When the gas-phase dissociation CrCp2 → CrCp + Cp is calculated with r²SCAN-D4//ωB97X-D3(BJ) (remark: not checked against measurements), the 0 K bond dissociation energy is 4.03 eV.
We ran r²SCAN+rVV10 on Sc-doped wurtzite GaN (41.7% of cations replaced), dopants in full columns along [0001] (stress-free, Ga28Sc20N48 cell, lowest unconstrained path found for polarization reversal in 48 formula units) (remark: not checked against measurements) and found that its switching barrier Eb is 82.4 meV per formula unit.
We ran B2GP-PLYP-D3(BJ)//ωB97X-D3(BJ) on the RuBr₄ + O⁻ channel of DEA to gaseous RuOBr₄ (remark: not checked against measurements) and found that its Eth (thermochemical, 0 K) is 2.50 eV.
We ran r2SCAN on a Zn atom (neighbours O at 1.91, 1.92 and 1.95 Å; nearest metal Zn at 2.69 Å; 2.02 Å from the defect) at an O vacancy (charge +1; the missing O was bonded to 1 In and 4 Zn; nearest metals Zn at 2.0 Å, Zn at 2.0 Å, Zn at 2.0 Å, In at 2.5 Å and Zn at 2.7 Å) in a-In-Zn-O (cation ratio In:Zn = 1:5) (remark: not checked against measurements; a learned potential made the glass; it may ionize in a larger cell; the isotropic part lacks core polarization; this form is never the stable one in HSE06) and found that its isotropic HFCC of ⁶⁷Zn is 108 MHz, its principal ⁶⁷Zn hyperfine coupling constant of smallest magnitude is 100 MHz, its ⁶⁷Zn HFC tensor principal value of intermediate magnitude is 101 MHz and its largest-magnitude principal value of the ⁶⁷Zn hyperfine tensor is 122 MHz.